DFT results

When a surface Al atom (bonded to 2 Al, and to 2 F and N of the adsorbate; 1.4 Å above the adsorbate-free surface's top heavy atom) beside reacted NF3 (split into N (on Al) and 3 × F (on Al)) on adsorbate-free Al(111) (coverage 0.91 per nm²) is calculated with r2SCAN+rVV10 (remark: other products may be lower), the Al-Al bond length (min) is 2.75 Å, the length of the longest aluminum–aluminum bond is 2.86 Å, the min. Al-F bond length (F in adsorbate) is 1.65 Å, the maximum Al–F bond distance to the adsorbate is 1.85 Å and the Al–N bond length to the adsorbate is 1.87 Å.